Calculated properties

At the PBEsol ΔSCF on r²SCAN+rVV10 geometries level, a surface Mo atom (bonded to H, O and 10 Mo, and to O of the adsorbate; 1.1 Å below the adsorbate-free surface's top heavy atom) beside the adsorbed product of the step MeOH → OMe* + H* (MeOH dissociates at a bond to H) on Mo(110) with one threefold-site O atom per two top-layer Mo atoms (2×1 periodicity) (coverage = 0.89/nm2) (remark: the product may have lower forms) shows a Mo 3d5/2 binding energy (referenced to the Fermi level, calibrated to one measured line) of 228.18 eV and an E$_B$(Mo 3d5/2) − E$_B$(substrate Mo 3d5/2) of 0.29 eV.
At the r²SCAN ΔSCF on r²SCAN+rVV10 geometries level, a Mo atom (in Cl2H2MoO2; bonded to 2 O and 2 Cl, and to O of the surface) of the adsorbed product of the step O-MoCl3(OH)* + H2O → O-MoCl2(OH)2* + HCl (earlier: MoCl5 binds at O-H and loses Cl as HCl, then H2O replaces the grafted group's Cl with OH, releasing HCl) on α-cristobalite SiO$_2$(101) with 4.9 Q³ silanols/nm² (coverage = 0.61/nm2) (remark: its lab check passed, but had no case like this; its calibration, in a metal, may not carry over; the product may have lower forms; about the mean of a spin-split line; functionals disagree widely; less sure for a transition metal in a compound) shows a Mo 3d5/2 binding energy (referenced to the vacuum level of the adsorbate-free surface, calibrated to one measured line) of 238.48 eV.
At the RPBE ΔSCF on r²SCAN+rVV10 geometries level, a Mo atom (bonded to 6 F) of intact adsorbed MoF6 on bare Cu(111) (coverage 1.14 per nm²) (remark: its lab check passed, but had no case like this; its calibration, in a metal, may not carry over; about the mean of a spin-split line; less sure for a transition metal in a compound) shows a Mo 3d5/2 binding energy (referenced to the Fermi level, calibrated to one measured line) of 229.83 eV.
According to RPBE ΔSCF on r²SCAN+rVV10 geometries, a Mo atom (in C12H10Mo; bonded to 10 C, and to 2 Ru of the surface) of reacted Mo(C6H6)2 (split into C12H10Mo (on Ru) and 2 × H (on Ru)) on bare Ru(0001) (coverage 0.99 per nm²) (remark: its lab check passed, but had no case like this; its calibration, in a metal, may not carry over; other products may be lower; less sure for a transition metal in a compound) has a Mo 3d5/2 binding energy (referenced to the Fermi level, calibrated to one measured line) of 227.96 eV.
According to HSE06 ΔSCF on r²SCAN+rVV10 geometries, a Mo atom (in Cl2MoO; bonded to O and 2 Cl, and to 2 N of the surface) of reacted MoO2Cl2 (split into Cl2MoO (on N) and O (on Si)) on Si(100)-(2×1) with one NH$_2$ and one H coadsorbed on each dimer in a non-alternating arrangement along the row (coverage = 0.85/nm2) (remark: its lab check passed, but had no case like this; its calibration, in a metal, may not carry over; other products may be lower; less sure, as electrons probably drifted into a level that the hole pulls down; less sure for a transition metal in a compound) has a Mo 3d5/2 binding energy (referenced to the vacuum level of the adsorbate-free surface, calibrated to one measured line) of 234.11 eV.
At the r²SCAN ΔSCF on r²SCAN+rVV10 geometries level, a Mo atom (in ClMoO2; bonded to 2 O and Cl, and to 3 O of the surface) of the adsorbed product of the step MoO2Cl2 → MoO2Cl* + Cl* on bare rutile TiO2(110) (coverage 0.87 per nm²) (remark: its lab check passed, but had no case like this; its calibration, in a metal, may not carry over; the product may have lower forms; less sure, as electrons probably drifted into a level that the hole pulls down; functionals disagree widely; less sure for a transition metal in a compound) shows a Mo 3d5/2 binding energy (referenced to the vacuum level of the adsorbate-free surface, calibrated to one measured line) of 238.28 eV.
According to HSE06 ΔSCF on r²SCAN+rVV10 geometries, a Mo atom (in Cl4Mo; bonded to 4 Cl, and to O of the surface) of the adsorbed product of the step O-H* + MoCl5 → O-MoCl4* + HCl on hydroxylated α-Al2O3(0001), with 15.3 bridging OH per nm² (coverage 0.73 per nm²) (remark: its lab check passed, but had no case like this; its calibration, in a metal, may not carry over; the product may have lower forms; less sure, as electrons probably drifted into a level that the hole pulls down; about the mean of a spin-split line; functionals disagree widely; less sure for a transition metal in a compound) has a Mo 3d5/2 binding energy (referenced to the vacuum level of the adsorbate-free surface, calibrated to one measured line) of 236.68 eV.